Calculated properties

Calculations on TiAu4Al3 in P4/mmm with HSE06 yield an elastic modulus C33 of 191.3 GPa, an elastic modulus C44 of 34.33 GPa, an isotropic Poisson ratio (VRH) of 0.392, a longitudinal wave velocity of the polycrystalline aggregate of 4.008 km s⁻¹, a shear sound speed (polycrystalline) of 1.687 km s⁻¹ and a Debye temperature derived from elastic moduli of 224.2 K.